Crystal & Space group & Case & Method & Lattice constant a [Å] & c lattice constant [Å] & Average bond length at the dopant site (4 nearest neighbors) [Å] & ΔV/V (per-atom volumes) [%] \\
\hline
Al5PSb4 & R3m & Pb substituting for Al (site 1 of 5), 1 in 20 & r2SCAN meta-GGA & 4.309 & 52.40 & 2.849 & 1.842 \\